Simulation summary

According to HSE06 ΔSCF on r²SCAN geometries, a Ga atom (with a share of the trapped electrons; neighbours O at 1.88, 1.91 and 1.92 Å; nearest metal In at 2.65 Å; 3.42 Å from the defect) at interstitial H (charge -1; as a hydroxyl; nearest metals In at 2.4 Å, Ga at 2.4 Å, In at 2.6 Å, In at 2.6 Å and In at 3.1 Å) in amorphous indium-gallium oxide (2:1 In:Ga) (remark: not checked against measurements; a learned potential made the glass; metals trap two of the electrons, and in HSE06 such forms are almost never as stable as charge +1; includes a lasting rearrangement of the glass; without the cell's charged background, about 0.2 eV higher per unit of positive charge) has a core-level Ga 2p binding-energy shift (relative to its element's mean in the defect-free film) of -0.60 eV.
According to r²SCAN+rVV10, the band of the O-H stretch of hydrogen-bonded OH bonded to Si (the higher in wavenumber of 2 such; one mode per cell) at the reacting site after the step Ge-O-H* + HfCl4 → Ge-O-HfCl3* + HCl (earlier: GeCl4 binds at O-H and loses Cl as HCl, then H2O replaces the grafted group's Cl with OH, releasing HCl (three times)) on (101) surface of α-cristobalite SiO2 with 4.9 Q³ silanols/nm² (in-plane cell area of 1.6 nm²) (remark: the product may have lower forms) has a mean length of the stretching bonds of 0.973 Å, a Cartesian force constant between the bond's two atoms (along the bond) of 43.5 eV/Å² and a hydrogen-bond length from H to Cl of 2.14 Å.
According to LAK with a full core hole on r²SCAN geometries, an O atom (neighbours Zn at 1.94 Å (which has 4 O), Zn at 1.99 Å (4 O), Zn at 2.00 Å (4 O), Zn at 2.00 Å (4 O)) in amorphous gallium-zinc oxide (1:2 Ga:Zn) (defect-free quenched configuration #2, spectral broadening 1 eV, measured ZnO peak used as the energy calibration standard) (remark: such values missed their lab check; a learned potential made the glass) has an onset of the O K-edge absorption (where the cross-section reaches 0.25 Mb) of 532.35 eV, a centroid of the O K-edge absorption (over 528 to 548 eV) of 538.41 eV, a peak energy of the O K-edge absorption (1st of 2 peaks) of 535.1 eV and a peak energy of the O K-edge absorption (2nd of 2 peaks) of 544.6 eV.
According to PBEsol ΔSCF on r²SCAN+rVV10 geometries, a surface O atom (bonded to 2 Pt, and to Ru of the adsorbate; 0.3 Å above the adsorbate-free surface's top heavy atom) beside the adsorbed product of the step Ru(dmbd)(CO)3 → Ru(dmbd)(CO)2* + CO* (dmbd = 2,3-dimethylbutadiene) on Pt(111), with a quarter layer of O in fcc hollows (2×2) (coverage 0.94 per nm²) (remark: its lab check passed, but had no case like this; the program warned about the relaxation's electronic state; the product may have lower forms) has a core-level O 1s binding energy (from the Fermi level, calibrated to one measured line) of 529.94 eV.
At the HSE06 on r²SCAN+rVV10 geometries level, monoclinic (P21/c) Hf0.5Zr0.5O2 with La on 6.25% of the cation sites, compensating vacancies on 1.56% of the O sites and uncompensated vacancies on 1.56% of the O sites (stress-free, one quasi-random Hf15Zr15La2O62 cell) (remark: not checked against measurements) shows a highest filled level relative to the polar Pca21 phase's (aligned at the anions) of 0.07 eV and a lowest empty level relative to the polar Pca21 phase's (aligned at the anions) of 0.09 eV.
According to r2SCAN, a Ga atom (bonded to 4 O; 3.36 Å from the defect) at an O vacancy holding one H (charge -1; as H on metal; the missing O was bonded to 1 In, 1 Ga and 1 Zn; nearest metals Zn at 1.7 Å, In at 2.0 Å, Ga at 2.6 Å, Ga at 3.4 Å and Ga at 3.6 Å) in InGaZnO4 quenched into the amorphous state at 3 K ps⁻¹ (remark: such values missed their lab check; a learned potential made the glass; metals trap two of the electrons, and in HSE06 such forms are almost never as stable as charge +1) has a quadrupole coupling C_Q of ⁷¹Ga of 18.6 MHz and a field-gradient asymmetry η of 0.30.
At the RPBE//rev-vdW-DF2 level, the OCHCHCO/Rh(100) adsorption system (remark: the same calculation in rev-vdW-DF2 missed its lab check on binding energies) shows a harmonic free energy of adsorption at 10 Pa (200 °C) of 0.20 eV, a harmonic free energy of adsorption at 10 Pa (300 °C) of 0.51 eV and a harmonic free energy of adsorption at 10 Pa (400 °C) of 0.82 eV.
At the r²SCAN ΔSCF on HSE06 geometries level, an O atom (bonded to 2 Si at 1.62 to 1.65 Å with an angle of 109°; 5.3 Å from the defect's centre; 2.0 Å into the amorphous SiO2 from the interface) at an O vacancy (charge 0; 6.2 Å into the amorphous SiO2 from the interface) in a stack of monoclinic HfO2(001) on amorphous SiO2 (remark: atoms' shifts narrowly missed their lab check; one small model of the interface; includes this model's interface dipole) shows a core-level O 1s binding-energy shift (relative to the mean line inside the monoclinic HfO2 without the defect) of 1.61 eV.
According to RPBE//rev-vdW-DF2, a layer of adsorbed AlCl on aluminum-terminated NiAl (100) (in-plane cell area 1.0 nm²) (remark: not checked against measurements) has a mean adsorption energy per adsorbate (negative if bound) (1.0 per nm²) of -2.47 eV, a mean adsorption energy per adsorbate (negative if bound) (3.0 per nm²) of -2.17 eV, a mean adsorption energy per adsorbate (negative if bound) (4.0 per nm²) of -2.12 eV, a mean adsorption energy per adsorbate (negative if bound) (5.0 per nm²) of -2.02 eV, a mean adsorption energy per adsorbate (negative if bound) (6.0 per nm²) of -1.94 eV and a mean adsorption energy per adsorbate (negative if bound) (7.0 per nm²) of -1.86 eV.
According to PBEsol on HSE06 geometries, the manganese-oxygen pair (Mn_Ga–O_N) in GaN (q = 0, S = 5/2, approximate Cs symmetry) has a net spin on all the Ga atoms of 0.15 electrons, a net spin on all the Mn atoms of 4.38 electrons, a net spin on all the N atoms of 0.38 electrons and a net spin on all the O atoms of 0.09 electrons.
According to r²SCAN+rVV10, a surface Ru atom (bonded to O and 9 Ru, and to S of the adsorbate; 1.1 Å below the adsorbate-free surface's top heavy atom; one of 2 alike) beside intact adsorbed SO2 on Ru(0001), with a quarter layer of O in hcp hollows (2×2) (coverage 0.99 per nm²) has a bond length Ru-O of 2.05 Å, a shortest bond length Ru-Ru of 2.61 Å, a longest bond length Ru-Ru of 2.85 Å and a bond length Ru-S (to the adsorbate) of 2.28 Å.
At the r2SCAN level, an In atom (bonded to 6 O; 3.95 Å from the defect) at an O vacancy holding two H (charge 0; as two H on metals; the missing O was bonded to 2 In and 1 Ga; nearest metals In at 1.8 Å, In at 2.1 Å, Ga at 2.9 Å, In at 3.2 Å and In at 3.5 Å) in a-In–Ga–Zn–O with cation ratio In:Ga:Zn = 10:1:1 (remark: such values missed their lab check, which had only other elements; a learned potential made the glass) shows a quadrupole coupling C_Q of ¹¹⁵In of -166 MHz and a field-gradient asymmetry η of 0.43.